Relaxed structures from a DFT study of the etch step CH3F(g) → CH3 (on 1 P) + F (on 1 In) (CH3F breaking its C-F bond) on bare InP(110)

They can include metastable forms and reference structures, such as a clean host or a free molecule. Learned potentials proposed many of the starting structures, and made any amorphous part.

A slab (CFH3In30P30), relaxed in r2SCAN+rVV10 with the first 24 atoms held:
65
Lattice="12.4857 0 0 0 11.7716 0 0 0 25" pbc="T T F"
P 2.082 1.655 6
P 6.243 1.657 6.001
P 10.404 1.655 6
P 2.081 7.543 6.002
P 6.243 7.545 6.001
P 10.405 7.543 6.002
In 0 0.414 6.651
In 4.163 0.413 6.651
In 8.323 0.413 6.651
In 0 6.3 6.651
In 4.162 6.301 6.651
In 8.323 6.301 6.651
In 2.083 2.927 8.23
In 6.243 2.928 8.231
In 10.403 2.927 8.23
In 2.08 8.813 8.234
In 6.243 8.815 8.232
In 10.406 8.813 8.234
P 0 4.403 8.308
P 4.162 4.407 8.311
P 8.323 4.407 8.311
P 0 10.293 8.313
P 4.161 10.292 8.313
P 8.325 10.292 8.313
In 0.002 0.011 10.392
In 4.161 0.011 10.392
In 8.322 0.011 10.391
P 2.081 1.51 10.389
P 6.242 1.509 10.391
P 10.405 1.507 10.389
In 0 5.895 10.385
In 4.161 5.896 10.39
In 8.324 5.897 10.389
P 2.08 7.394 10.393
P 6.243 7.394 10.389
P 10.405 7.395 10.391
In 10.408 2.931 12.543
P 0.002 4.407 12.462
P 4.161 4.402 12.466
P 8.321 4.4 12.461
In 2.087 8.818 12.549
In 6.235 8.82 12.541
In 10.408 8.817 12.546
P 0.003 10.294 12.474
P 4.161 10.3 12.463
P 8.323 10.291 12.472
In 2.08 2.921 12.551
In 6.238 2.92 12.554
In 0.007 0.421 14.133
In 8.326 0.423 14.12
In 0.003 6.299 14.122
In 4.154 6.296 14.122
In 8.336 6.293 14.115
In 4.153 0.362 14.198
P 2.08 1.666 14.778
P 6.242 1.651 14.779
P 10.406 1.659 14.776
P 2.081 7.542 14.782
P 6.247 7.525 14.763
P 10.407 7.541 14.777
F 4.122 10.642 16.104
H 5.927 9.859 16.597
C 5.162 10.48 17.059
H 5.533 11.472 17.312
H 4.716 9.986 17.918

A slab (CFH3In30P30), relaxed in r2SCAN+rVV10 with the first 24 atoms held:
65
Lattice="12.4857 0 0 0 11.7716 0 0 0 25" pbc="T T F"
P 2.082 1.655 6
P 6.243 1.657 6.001
P 10.404 1.655 6
P 2.081 7.543 6.002
P 6.243 7.545 6.001
P 10.405 7.543 6.002
In 0 0.414 6.651
In 4.163 0.413 6.651
In 8.323 0.413 6.651
In 0 6.3 6.651
In 4.162 6.301 6.651
In 8.323 6.301 6.651
In 2.083 2.927 8.23
In 6.243 2.928 8.231
In 10.403 2.927 8.23
In 2.08 8.813 8.234
In 6.243 8.815 8.232
In 10.406 8.813 8.234
P 0 4.403 8.308
P 4.162 4.407 8.311
P 8.323 4.407 8.311
P 0 10.293 8.313
P 4.161 10.292 8.313
P 8.325 10.292 8.313
In 0.004 0.007 10.393
In 4.164 0.004 10.401
In 8.324 0.009 10.392
P 2.083 1.504 10.384
P 6.243 1.505 10.39
P 10.407 1.504 10.387
In 4.162 5.899 10.386
In 8.321 5.898 10.388
In 12.482 5.903 10.38
P 2.081 7.398 10.395
P 6.242 7.398 10.391
P 10.401 7.398 10.392
In 2.071 2.929 12.532
In 10.406 2.929 12.539
P 4.163 4.392 12.451
P 8.319 4.392 12.455
P 12.482 4.414 12.452
In 6.239 8.82 12.546
In 10.41 8.819 12.549
P 0.006 10.296 12.48
P 4.165 10.307 12.489
P 8.325 10.292 12.475
In 6.239 2.906 12.559
In 2.093 8.823 12.553
In 0.003 0.432 14.13
In 8.32 0.422 14.129
In 0.007 6.295 14.121
In 4.167 6.277 14.108
In 8.348 6.281 14.109
In 4.133 0.387 14.217
P 6.239 1.65 14.792
P 2.062 1.701 14.764
P 10.4 1.664 14.774
P 2.095 7.526 14.777
P 6.258 7.505 14.757
P 10.412 7.538 14.779
F 3.757 10.864 16.226
H 5.535 9.924 16.555
H 4.054 8.98 16.903
C 4.537 9.951 16.986
H 4.544 10.32 18.008
